When W substituting for Si in akimotoite (MgSiO3) (R-3) (1 in 8) is calculated with LAK, the total spin moment m_s of the cell is 2 μ_B and the maximum local spin moment is 1.566 μ_B. We ran hybrid DFT (HSE06) on a substitutional niobium impurity at the tantalum site (Nb(Ta)) in L10 TaIr (25% Nb) and found that its mean density of states in a window of roughly ±0.4 eV centred on E_F is 0.622 states/eV per atom. When the W-Co-Ni-Pt compound W4Co8Ni3Pt (I4/mmm, tetragonal) is calculated with DFT (r2SCAN), the average volume per atom is 12 Å³/atom. We ran BEEF-vdW on SrFeSn3 (Fmm2) and found that its mean density of states in a window of roughly ±0.4 eV centred on E_F is 0.707 states/eV per atom, its spin polarization near the Fermi level is -38.93 % and its maximum local spin moment is 1.796 μ_B. When a neutral cobalt vacancy defect (Vac(Co)) in shandite Co3Sn2Se2 (R-3m, rhombohedral) (28-atom cell) is calculated with DFT (PBEsol), the mean density of states in a window of roughly ±0.4 eV centred on E_F is 0.647 states/eV per atom and the maximum local spin moment is 0.000 μ_B. When the (1 1 0) cubic barium difluoride surface (Fm-3m, cubic) (10.9 Å film) is calculated with hybrid DFT (HSE06), the electron affinity χ is 0.5 eV. When the (001) surface of AuSn2 (C2/c) (4.3 Å film) is calculated with DFT (r2SCAN), the mean distance to the closest neighbouring atom is 2.760 Å, the extent of the slab's atomic coordinates along the surface normal is 3.153 Å and the shortest nearest-neighbor distance is 2.724 Å. We ran DFT (r2SCAN) on the (1 1 0) facet of Sr-Ca-Ga compound SrCa2Ga (P4/mmm, tetragonal) (7.9 Å film) and found that its surface energy is 0.5 J/m2. When the Co-Ni-Pt-Cu compound Co2NiPt7Cu6 (P1, triclinic) is calculated with MACE-MPA-0 (machine-learned potential), the compression modulus is 192 GPa. When Nb9Te16Se2 (Cm, monoclinic) (middle pair) is calculated with SCAN+rVV10 (remark: doubtful: it includes the strain energy of another functional's geometry), the pair interaction energy (negative = attractive) is 0.266 eV. When the (100) surface of YAgSe2 (P-421m) (16.6 Å film) is calculated with MACE-MPA-0 (machine-learned potential), the surface energy is 0.5 J/m2. We ran hybrid DFT (HSE06) on the (1 1 0) facet of Mg-Sc-Ir-Ni compound MgScIrNi (F-43m, cubic) (11.0 Å film) and found that its mean density of states in a window of roughly ±0.2 eV centred on E_F is 0.368 states/eV per atom. We ran HSEsol on the (0 1 0) facet of iridium manganese telluride Ir2MnTe6 (C2/m, monoclinic) (5.9 Å film) and found that its calculated band gap E_g is 0.0 eV. When a substitutional sulfur impurity at the selenium site (S(Se)) (next to 3 Y) in lanthanum yttrium selenide La3Y2Se6 (C2/m, monoclinic) (1 in 18) is calculated with r2SCAN+D3(BJ), the energy of substitution is -0.4 eV. When a substitutional silver impurity at the tin site (Ag(Sn)) in chalcopyrite-type zinc tin antimonide (1 in 8) is calculated with hybrid DFT (HSE06) (remark: doubtful: it includes the strain energy of another functional's geometry), the energy of substitution is 1.8 eV. When the (1 0 0) facet of barium cobalt rhodium germanide BaCoRhGe2 (I-4m2, tetragonal) (6.1 Å film) is calculated with DFT (PBEsol), the surface energy is 1.2 J/m2.